Computed values

[r²SCAN] ZrFe3Co8Al4 in P4/mmm, (114) surface: surface energy = 2.38 J/m²
[r²SCAN] W4Zn3 intermetallic in P21/m, No. 11: net moment = 0.00 μB per atom